{"compound": "amorphous ternary oxide containing gallium and zinc in a mole ratio of 1 to 1", "system": "H atom (neighbours Ga at 1.61 Å (which has 3 O), Zn at 1.67 Å (3 O); nearest O at 2.42 and 2.56 Å) at an O vacancy holding one H (charge +1; as H on metal; the missing O was bonded to 2 Ga and 1 Zn; nearest metals Ga at 1.5 Å, Ga at 2.1 Å, Zn at 2.3 Å, Ga at 3.3 Å and Ga at 3.4 Å)", "method": "LAK on r²SCAN geometries", "remark": "such values missed their lab check, which had only other elements; a learned potential made the glass", "²H quadrupole coupling C_Q (eQV_zz/h) [MHz]": 0.080, "quadrupolar asymmetry": 0.46}
{"compound": "inward migration of Cl at the Al₃Ti(110) surface with Al termination", "system": "1.4 Cl atoms/nm², from its most stable site on the surface to that 2.15 to 5 Å deep", "method": "BEEF-vdW + harmonic transition-state theory on rescaled rev-vdW-DF2 geometries and vibrations", "remark": "not checked against measurements; the saddle leads to a state with a displaced host atom", "log10 of the rate coefficient in 1/s at 200 °C": -51.4, "log10 of the rate coefficient in 1/s at 300 °C": -40.4, "log10 of the rate coefficient in 1/s at 400 °C": -32.6}